{"formula": "N-adatom-decorated AlN(0001)-(2×2) covered with H apart from the reacting site", "case": "reaction C2H5* → C2H5(g) (desorption of a radical) at a surface N adatom, H* on an Al next to the site, 1.00 nm² cell", "xc": "ωB97M-V//r2SCAN+rVV10", "remark": "not checked against measurements", "desorption energy [eV]": 4.32}
{"formula": "N-adatom-decorated GaN(0001)-(2×2) covered with H apart from the reacting site", "case": "reaction C2H5* → C2H5(g) (desorption of a radical) at a surface N adatom, H* on an Ga next to the site, 1.05 nm² cell", "xc": "rev-vdW-DF2//r2SCAN+rVV10", "remark": "not checked against measurements", "desorption energy [eV]": 3.94}
{"formula": "otherwise H-terminated 4H-SiC(0001̄) with bilayer steps", "case": "reaction NH2* → NH2(g) (desorption of a radical) at a surface Si atom at a step's edge, H* on an Si next to the site, 2.62 nm² cell", "xc": "ωB97M-V//r2SCAN+rVV10", "remark": "not checked against measurements", "desorption energy [eV]": 4.82}
{"formula": "4H-SiC(0001) with H on all other sites", "case": "reaction Cl* → Cl(g) (desorption of a radical) at a surface Si atom, H* on an Si next to the site, 0.98 nm² cell", "xc": "HSE06-D3(BJ)//r2SCAN+rVV10", "remark": "not checked against measurements", "desorption energy [eV]": 4.96}
{"formula": "otherwise H-terminated diamond (111) surface", "case": "reaction CH3* → CH3(g) (desorption of a radical) at a surface C atom, H* on an C next to the site, 0.88 nm² cell", "xc": "rev-vdW-DF2//r2SCAN+rVV10", "remark": "not checked against measurements", "desorption energy [eV]": 3.67}
{"formula": "β2 phase of the otherwise clean GaAs(001)-(2×4) surface", "case": "reaction C2H5* → C2H5(g) (desorption of a radical) at a surface As atom, a neighbouring As bears nothing, the dimer is a top one, 2.55 nm² cell", "xc": "HSE06-D3(BJ)//r2SCAN+rVV10", "remark": "not checked against measurements", "desorption energy [eV]": 1.47}
{"formula": "otherwise clean mixed-dimer InP(001)-(2×4) surface", "case": "reaction H* → H(g) (desorption of a radical) at a surface In atom, an adjacent P free of adsorbates, cell area 2.77 nm²", "xc": "HSE06-D3(BJ)//r2SCAN+rVV10", "remark": "not checked against measurements", "desorption energy [eV]": 1.37}